Computed values

Task: estimate the HSE06 on r2SCAN geometries result for Be-substituted Si3Ge (P-4m2, 6.25% of Ge atoms replaced, dopant density 7.5×10²⁰ cm⁻³) (non-SOC calculation, ordered alloy host at its undoped r2SCAN lattice constants, periodic neutral impurity array) (remark: not checked against measurements).
Answer: energy of the conduction valley at 0.33 of the way from Γ to Z relative to the band edge (undoped host) 0.179 eV and change on doping in the energy of the conduction valley at 0.33 of the way from Γ to Z relative to the band edge -0.026 eV